Computed values

bare p(2×2) reconstruction of Ge(100), dimers buckled, reaction ZnEt* → Zn* + Et* (further dissociation; following ZnEt2 → ZnEt* + Et*; the grafted Zn is bonded to one Ge of the surface), 1.28 nm² simulation cell by r2SCAN+rVV10 -> length of the new C-Ge bond in the product 1.99 Å, length of the new Zn-Ge bond in the product 2.56 Å